Task: estimate the r2SCAN result for NbCrCN in P3m1.
Answer: D(E) averaged from about 0.2 eV below to about 0.2 eV above E_F 0.494 states/eV per atom and average Fermi velocity 2.722 10⁵ m/s

Q: What does PBEsol give for B2 PtTi in Pm-3m (remark: doubtful)?
A: The D(E) averaged from about 0.2 eV below to about 0.2 eV above E_F is 1.396 states/eV per atom.

Task: estimate the GFN1-xTB (tight binding) result for Ge5C3 in P3m1 (at a pressure of 4 GPa).
Answer: D(E) averaged from about 0.2 eV below to about 0.2 eV above E_F 0.399 states/eV per atom

Q: What does PBEsol give for IrCoGe in P63/mmc (at a pressure of 12 GPa)?
A: The D(E) averaged from about 0.2 eV below to about 0.2 eV above E_F is 0.652 states/eV per atom.

Q: What does optB88-vdW give for Mg4VN4 in P-43m (biaxially strained by +2.4% in the (110) plane, cell otherwise fixed)?
A: The D(E) averaged from about 0.2 eV below to about 0.2 eV above E_F is 0.331 states/eV per atom, the spin polarization near the Fermi level is 99.99 % and the maximum local spin moment is 1.041 μB.

Task: estimate the PBEsol result for NbZrC2 in P4/mmm.
Answer: D(E) averaged from about 0.2 eV below to about 0.2 eV above E_F 0.310 states/eV per atom and average Fermi velocity 6.702 10⁵ m/s

Task: estimate the LDA result for SnAsGe2 in Pmm2 (remark: doubtful: the k-mesh, or the interpolation on it, may be too coarse).
Answer: D(E) averaged from about 0.2 eV below to about 0.2 eV above E_F 0.388 states/eV per atom

Q: What does WC give for nickel trialuminide (NiAl3) in R-3m (+1.5% [0001] uniaxial strain)?
A: The D(E) averaged from about 0.2 eV below to about 0.2 eV above E_F is 0.341 states/eV per atom and the average Fermi velocity is 6.607 10⁵ m/s.